Simulation summary

Task: estimate the HISS + one-dimensional multiphonon theory with HSE06 coupling result for scandium at the silicon position in 3C-SiC (total magnetization (μB): 1 for q = 0, 0 for q = -1) (remark: other routes probably dominate; such values missed their lab check badly, and real capture can be far faster).
Answer: direct multiphonon capture cross-section at 300 K (electron capture at charge 0) 1.3e-21 cm²

Q: What does DD-r2SCAN + one-dimensional multiphonon theory with HSE06 coupling give for iron at the germanium position in tetragonal GeO<sub>2</sub> (total magnetization (μB): 3 for q = +1, 2 for q = 0) (remark: other routes probably dominate; such values missed their lab check badly, and real capture can be far faster)?
A: The direct multiphonon capture cross-section at 300 K (hole capture at charge 0) is 1.3e-21 cm².

Task: estimate the r2SCAN + one-dimensional multiphonon theory with HSE06 coupling result for cobalt at the titanium position in anatase TiO<sub>2</sub> (I4<sub>1</sub>/amd) (net magnetization 1 μB (q = 0), 2 μB (q = -1), metastable geometry for q = -1) (remark: the same atoms are lower as another defect; a lower electronic state was found; other routes probably dominate; depends on where the coupling is taken; such values missed their lab check badly, and real capture can be far faster).
Answer: direct multiphonon capture cross-section at 300 K (electron capture at charge 0) 7.8e-18 cm²

Task: estimate the HISS + one-dimensional multiphonon theory with HSE06 coupling result for C on Si's site next to Ti on Si's site in β-Si3N4 (P63/m) (net spin 1 μB at charge +1 and 0 μB at charge 0, in a metastable form at charge 0) (remark: such values missed their lab check badly, and real capture can be far faster).
Answer: direct multiphonon capture cross-section at 300 K (hole capture at charge 0) 1.2e-15 cm²

Task: estimate the HSE06 + one-dimensional multiphonon theory result for a complex of a vacant gallium site and arsenic on the gallium site in zinc blende GaAs (F-43m) (total magnetization (μB): 1 for q = 0, 0 for q = -1) (remark: from an extrapolated curve; near or past the s-wave limit, so it only shows fast capture; such values missed their lab check badly, and real capture can be far faster).
Answer: direct multiphonon capture cross-section at 300 K (hole capture at charge -1) 7e-14 cm², direct multiphonon capture cross-section at 150 K (hole capture at charge -1) 2.7e-14 cm², direct multiphonon capture cross-section at 450 K (hole capture at charge -1) 1e-13 cm², direct multiphonon capture coefficient at 300 K (hole capture at charge -1) 1.1e-06 cm³/s and activation energy of the capture cross-section near 300 K (hole capture at charge -1) 0.03 eV

Task: estimate the HISS + one-dimensional multiphonon theory with HSE06 coupling result for Hf on Si's site next to interstitial F in alpha-quartz SiO2 (P3221) (net spin 1 μB at charge 0 and 0 μB at charge -1, in a metastable form at charge -1) (remark: from an extrapolated curve; other routes probably dominate; near or past the s-wave limit, so it only shows fast capture; such values missed their lab check badly, and real capture can be far faster).
Answer: direct multiphonon capture cross-section at 300 K (hole capture at charge -1) 6.6e-14 cm²

Task: estimate the HSE06 + one-dimensional multiphonon theory result for arsenic at the aluminum position in wurtzite AlN (total magnetization (μB): 0 for q = +2, 1 for q = +1) (remark: one charge is never the lowest (negative U); from an extrapolated curve; near or past the s-wave limit, so it only shows fast capture; such values missed their lab check badly, and real capture can be far faster).
Answer: direct multiphonon capture cross-section at 300 K (electron capture at charge +2) 2.5e-13 cm², direct multiphonon capture cross-section at 150 K (electron capture at charge +2) 4.5e-13 cm², direct multiphonon capture cross-section at 450 K (electron capture at charge +2) 2.1e-13 cm², direct multiphonon capture coefficient at 300 K (electron capture at charge +2) 5.3e-06 cm³/s and activation energy of the capture cross-section near 300 K (electron capture at charge +2) -0.02 eV

Task: estimate the HISS + one-dimensional multiphonon theory with HSE06 coupling result for niobium at the gallium position in beta-Ga<sub>2</sub>O<sub>3</sub> (C2/m) (gallium site having 6 oxygen neighbours, mean distance 2.00 Å, excess of spin-up over spin-down worth 0 μB at charge +2 and 1 μB at charge +1) (remark: other routes probably dominate; such values missed their lab check badly, and real capture can be far faster).
Answer: direct multiphonon capture cross-section at 300 K (electron capture at charge +2) 7.6e-16 cm²